When Y2GeSiO7 (Pm) (+2% biaxial strain in the (001) plane) is calculated with DFT (PBEsol), the computed smallest direct gap is 4.015 eV.